Computed values

Q: What does DFT (r2SCAN) give for YRuPd₂Ga₄ (space group R3̄m)?
A: The free-carrier plasma frequency is 4.21 eV, the r.m.s. Fermi speed is 5.22 ×10⁵ m/s, the ρ0λ product is 16.1 ×10⁻¹⁶ Ω m², the minimum plasma frequency is 2.30 eV, the ħω_p (max) is 4.89 eV and the electrical resistivity times electron mean free path (ρ·λ) for transport along the best axis is 12.1 ×10⁻¹⁶ Ω m².

Q: What does DFT (r2SCAN) give for RhIr2Al3 (space group P4/mmm)?
A: The free-carrier plasma frequency is 4.05 eV, the r.m.s. Fermi speed is 6.29 ×10⁵ m/s, the ρ0λ product is 22.6 ×10⁻¹⁶ Ω m², the minimum plasma frequency is 3.97 eV, the ħω_p (max) is 4.20 eV and the electrical resistivity times electron mean free path (ρ·λ) for transport along the best axis is 21.7 ×10⁻¹⁶ Ω m².

Q: What does DFT (r2SCAN) give for TaMo7 (space group Pmmm)?
A: The free-carrier plasma frequency is 7.52 eV, the r.m.s. Fermi speed is 8.36 ×10⁵ m/s, the ρ0λ product is 7.67 ×10⁻¹⁶ Ω m², the minimum plasma frequency is 7.32 eV, the ħω_p (max) is 7.64 eV and the electrical resistivity times electron mean free path (ρ·λ) for transport along the best axis is 7.43 ×10⁻¹⁶ Ω m².

Q: What does DFT (r2SCAN) give for La₂Au₂As₃ (space group C2/m)?
A: The free-carrier plasma frequency is 0.50 eV, the r.m.s. Fermi speed is 3.14 ×10⁵ m/s, the ρ0λ product is 686 ×10⁻¹⁶ Ω m², the minimum plasma frequency is 0.21 eV, the ħω_p (max) is 0.68 eV and the electrical resistivity times electron mean free path (ρ·λ) for transport along the best axis is 369 ×10⁻¹⁶ Ω m².

Q: What does DFT (r2SCAN) give for PrMg₂Ni₉ (space group R3̄m)?
A: The free-carrier plasma frequency is 3.23 eV, the r.m.s. Fermi speed is 2.81 ×10⁵ m/s, the ρ0λ product is 15.1 ×10⁻¹⁶ Ω m², the minimum plasma frequency is 2.92 eV, the ħω_p (max) is 3.38 eV and the electrical resistivity times electron mean free path (ρ·λ) for transport along the best axis is 14.1 ×10⁻¹⁶ Ω m².

Q: What does DFT (r2SCAN) give for NiCu₄Zn₅ (space group P4/mmm)?
A: The free-carrier plasma frequency is 7.90 eV, the r.m.s. Fermi speed is 9.70 ×10⁵ m/s, the ρ0λ product is 8.17 ×10⁻¹⁶ Ω m², the minimum plasma frequency is 7.62 eV, the ħω_p (max) is 8.03 eV and the electrical resistivity times electron mean free path (ρ·λ) for transport along the best axis is 7.63 ×10⁻¹⁶ Ω m².

Task: estimate the DFT (r2SCAN) result for Ta₄V₂C₃As₃ (space group C2/c).
Answer: free-carrier plasma frequency 2.35 eV, r.m.s. Fermi speed 2.46 ×10⁵ m/s, ρ0λ product 23.8 ×10⁻¹⁶ Ω m², minimum plasma frequency 2.22 eV, ħω_p (max) 2.41 eV and electrical resistivity times electron mean free path (ρ·λ) for transport along the best axis 22.3 ×10⁻¹⁶ Ω m²

Q: What does DFT (r2SCAN) give for La₄CoSn₂ (space group P2₁/m)?
A: The free-carrier plasma frequency is 1.75 eV, the r.m.s. Fermi speed is 2.71 ×10⁵ m/s, the ρ0λ product is 47.0 ×10⁻¹⁶ Ω m², the minimum plasma frequency is 1.57 eV, the ħω_p (max) is 1.96 eV and the electrical resistivity times electron mean free path (ρ·λ) for transport along the best axis is 36.2 ×10⁻¹⁶ Ω m².

Q: What does DFT (r2SCAN) give for Sc₃SiN (space group P4/mbm)?
A: The free-carrier plasma frequency is 3.04 eV, the r.m.s. Fermi speed is 3.08 ×10⁵ m/s, the ρ0λ product is 17.8 ×10⁻¹⁶ Ω m², the minimum plasma frequency is 2.98 eV, the ħω_p (max) is 3.14 eV and the electrical resistivity times electron mean free path (ρ·λ) for transport along the best axis is 15.3 ×10⁻¹⁶ Ω m².

Task: estimate the DFT (r2SCAN) result for MnPd₄In (space group C2/m).
Answer: free-carrier plasma frequency 4.68 eV, r.m.s. Fermi speed 6.22 ×10⁵ m/s, ρ0λ product 14.9 ×10⁻¹⁶ Ω m², minimum plasma frequency 3.90 eV, ħω_p (max) 5.29 eV and electrical resistivity times electron mean free path (ρ·λ) for transport along the best axis 11.7 ×10⁻¹⁶ Ω m²

Task: estimate the DFT (r2SCAN) result for Y₃HfPd₁₂ (space group P4/mmm).
Answer: free-carrier plasma frequency 3.83 eV, r.m.s. Fermi speed 6.23 ×10⁵ m/s, ρ0λ product 22.4 ×10⁻¹⁶ Ω m², minimum plasma frequency 3.72 eV, ħω_p (max) 3.89 eV and electrical resistivity times electron mean free path (ρ·λ) for transport along the best axis 20.3 ×10⁻¹⁶ Ω m²

Task: estimate the DFT (r2SCAN) result for Fe₂Pt (space group C2/m).
Answer: free-carrier plasma frequency 5.69 eV, r.m.s. Fermi speed 5.28 ×10⁵ m/s, ρ0λ product 11.1 ×10⁻¹⁶ Ω m², minimum plasma frequency 5.56 eV, ħω_p (max) 5.81 eV and electrical resistivity times electron mean free path (ρ·λ) for transport along the best axis 9.81 ×10⁻¹⁶ Ω m²